DFT results

With r2SCAN ΔSCF, we obtain for an In atom (neighbours O at 2.07, 2.20, 2.25 and 2.36 Å; H at 1.76 Å; nearest metal In at 3.29 Å; 1.76 Å from the defect) at an O vacancy holding two H (charge 0; as two H on metals; the missing O was bonded to 3 In and 1 Zn; nearest metals In at 2.0 Å, Zn at 2.3 Å, In at 2.5 Å, In at 2.5 Å and Zn at 2.6 Å) in non-crystalline In–Ga–Zn oxide with [In]:[Ga]:[Zn] = 2:1:3 (remark: not checked against measurements; a learned potential made the glass) an In 3d XPS binding energy shift vs. the mean over In atoms in the defect-free film of 0.28 eV.

With HSE06 ΔSCF on r2SCAN geometries, we obtain for an In atom (neighbours O at 2.07, 2.09, 2.16, 2.26, 2.27 and 2.36 Å; nearest metal Ga at 2.91 Å) in amorphous In-Ga mixed oxide with a molar In-to-Ga ratio of 1:5 (defect-free, quenched sample 3) (remark: not checked against measurements; a learned potential made the glass) an In 3d XPS binding energy shift vs. the mean over In atoms in the defect-free film of -0.13 eV.

Calculations on an In atom (with a share of the trapped electrons; neighbours O at 2.14, 2.14, 2.22 and 2.52 Å; nearest metal Zn at 2.61 Å; 2.33 Å from the defect) at an O vacancy holding one H (charge -1; as H on metal; the missing O was bonded to 3 In; nearest metals In at 2.1 Å, In at 2.2 Å, In at 2.3 Å, Zn at 3.1 Å and Zn at 3.2 Å) in amorphous In-Zn mixed oxide with a molar In-to-Zn ratio of 1:1 with HSE06 ΔSCF on r2SCAN geometries (remark: not checked against measurements; a learned potential made the glass; it may ionize in a larger cell; metals trap two of the electrons, and in HSE06 such forms are almost never as stable as charge +1; without the cell's charged background, about 0.2 eV higher per unit of positive charge) yield an In 3d XPS binding energy shift vs. the mean over In atoms in the defect-free film of -0.57 eV.

With HSE06 ΔSCF on r2SCAN geometries, we obtain for a metal with a share of the trapped electrons at an O vacancy (charge 0) in melt-quenched amorphous InGaZnO4 (quench rate 3 K/ps) (remark: not checked against measurements; a learned potential made the glass; some sites may ionize in a larger cell; some sites include a lasting rearrangement of the glass) an avg. ΔBE(In 3d) (22 In sites, vs. mean In BE of the defect-free film) of -0.36 eV, a lowest shift in In 3d core-electron binding energy (ΔCEBE) among 22 indium sites, measured from the indium mean in the defect-free film of -0.91 eV, an In 3d chemical shift with respect to the average In 3d binding energy in the defect-free film, highest of 22 sites where that atom is indium of 0.27 eV, a 1σ width of the In 3d core-level shift (CLS) distribution for the 22 sites where that species is In of 0.33 eV, an average In 3d binding energy shift of the 4 In atoms coordinated by 3 O, with respect to the In average in the defect-free film of -0.23 eV and an average In 3d binding energy shift of the 9 In atoms coordinated by 4 O, with respect to the In average in the defect-free film of -0.35 eV.

With LAK ΔSCF on r2SCAN geometries, we obtain for an In atom (neighbours O at 2.13, 2.17, 2.19, 2.20 and 2.37 Å; H at 1.91 Å; nearest metal Zn at 2.75 Å; 1.91 Å from the defect) at interstitial H (charge -1; as H on metal; nearest metals In at 1.9 Å, In at 1.9 Å, In at 3.2 Å, In at 3.2 Å and In at 3.5 Å) in amorphous In-Zn oxide (In:Zn = 5:1) (remark: not checked against measurements; a learned potential made the glass; usually not the lowest form at this charge; includes a lasting rearrangement of the glass; without the cell's charged background, about 0.2 eV higher per unit of positive charge) an In 3d XPS binding energy shift vs. the mean over In atoms in the defect-free film of 0.05 eV.

Calculations on an In atom (bonded to 3 O at 2.04 to 2.13 Å and 1 N at 2.31 Å; bonded to the added N; 5.9 Å into the amorphous InGa3Zn2O8 from the other interface) at an O vacancy with added N (charge +1; 6.7 Å into the amorphous InGa3Zn2O8 from the interface) in a stack of a-HfO2/a-InGa3Zn2O8 stack with r2SCAN ΔSCF on HSE06 geometries (remark: atoms' shifts narrowly missed their lab check; one small model of the interface; includes a wider rearrangement of the stack) yield an In 3d chemical shift relative to the same atom in the absence of the defect of 0.07 eV.

With r2SCAN ΔSCF, we obtain for an In atom (with a share of the trapped electrons; neighbours O at 2.17, 2.24, 2.31, 2.40 and 2.61 Å; nearest metal Zn at 2.62 Å; 2.95 Å from the defect) at interstitial H (charge -1; as a hydroxyl; nearest metals Zn at 2.4 Å, Ga at 2.4 Å, In at 2.7 Å, Zn at 2.8 Å and Zn at 2.8 Å) in non-crystalline In–Ga–Zn oxide with [In]:[Ga]:[Zn] = 1:3:2 (remark: not checked against measurements; a learned potential made the glass; metals trap two of the electrons, and in HSE06 such forms are almost never as stable as charge +1; without the cell's charged background, about 0.2 eV higher per unit of positive charge) an In 3d XPS binding energy shift vs. the mean over In atoms in the defect-free film of -0.58 eV.

With HSE06 ΔSCF on r2SCAN geometries, we obtain for a metal with a share of the trapped electrons at an O vacancy (charge 0) in amorphous In-Zn oxide (In:Zn = 2:1) (remark: not checked against measurements; a learned potential made the glass; some sites may ionize in a larger cell; some sites aren't minima in HSE06; some sites include a lasting rearrangement of the glass) an average In 3d binding energy shift of the 3 In atoms coordinated by 5 O, with respect to the In average in the defect-free film of -0.46 eV.

With HSE06 ΔSCF, we obtain for an In atom (bonded to 1 O at 2.37 Å, 2 As at 2.77 to 2.79 Å and 1 Al at 2.79 Å; 1.4 Å from the defect's centre; 0.1 Å into the amorphous Al2O3 from the interface) at an O vacancy (charge 0; 0.8 Å into the amorphous Al2O3 from the interface) in a stack of Al2O3 on cation-terminated In0.5Ga0.5As(001) (remark: atoms' shifts narrowly missed their lab check; one small model of the interface; the alloy is an ordered stand-in; atoms move off their sites) an In 3d chemical shift relative to the same atom in the absence of the defect of -0.55 eV.

Calculations on an In atom (neighbours O at 2.05, 2.06, 2.08, 2.22 and 2.23 Å; nearest metal In at 3.29 Å; 2.56 Å from the defect) at interstitial H (charge +1; as a hydroxyl; nearest metals Ga at 2.4 Å, In at 2.6 Å, In at 2.6 Å, In at 2.7 Å and In at 2.9 Å) in amorphous In-Ga mixed oxide with a molar In-to-Ga ratio of 1:1 with r2SCAN ΔSCF (remark: not checked against measurements; a learned potential made the glass; without the cell's charged background, about 0.2 eV higher per unit of positive charge) yield an In 3d XPS binding energy shift vs. the mean over In atoms in the defect-free film of 0.13 eV.

With r2SCAN ΔSCF, we obtain for an In atom (with a share of the trapped electrons; neighbours O at 2.20, 2.26, 2.28 and 2.36 Å; nearest metal In at 2.95 Å; 1.86 Å from the defect) at an O vacancy holding one H (charge -1; as H on metal; the missing O was bonded to 1 In, 1 Ga and 1 Zn; nearest metals In at 1.9 Å, Ga at 2.0 Å, Zn at 2.4 Å, In at 2.5 Å and Ga at 3.0 Å) in non-crystalline In–Ga–Zn oxide with [In]:[Ga]:[Zn] = 3:2:1 (remark: not checked against measurements; a learned potential made the glass; it may ionize in a larger cell; metals trap two of the electrons, and in HSE06 such forms are almost never as stable as charge +1; includes a lasting rearrangement of the glass; without the cell's charged background, about 0.2 eV higher per unit of positive charge) an In 3d XPS binding energy shift vs. the mean over In atoms in the defect-free film of -0.42 eV.

Calculations on an In atom (neighbours O at 2.01, 2.13, 2.14, 2.18 and 2.53 Å; nearest metal Ga at 3.06 Å; 3.88 Å from the defect) at an O vacancy (charge +2; the missing O was bonded to 2 In and 2 Ga; nearest metals In at 2.0 Å, Ga at 2.3 Å, Ga at 2.4 Å, In at 2.5 Å and In at 3.5 Å) in amorphous In-Ga oxide (In:Ga = 1:2) with HSE06 ΔSCF on r2SCAN geometries (remark: not checked against measurements; a learned potential made the glass; without the cell's charged background, about 0.2 eV higher per unit of positive charge) yield an In 3d XPS binding energy shift vs. the mean over In atoms in the defect-free film of 0.21 eV.